Calculated properties

Calculations on TiTaO4 (No. 109) with HSE06 yield a calculated band gap of 1.73 eV.
Calculations on high-temperature tetragonal NbPO5 with PBE yield an elastic constant C44 of 34.04 GPa, a Poisson's ratio (Hill average) of 0.241, a longitudinal speed of sound in a polycrystal of 6.144 km/s, a transverse speed of sound in a polycrystal of 3.588 km/s and an elastic Debye temperature of 508.2 K.
With EAM (force field), we obtain for the L12 Fe3Ni(111) surface (No. 221) (film thickness 4.0 Å) a surface energy of 1.61 J/m².
With PBE+D3(BJ), we obtain for InGa3Te2Se2 (P3m1) a lattice constant a of 4.006 Å and a lattice constant c of 16.29 Å.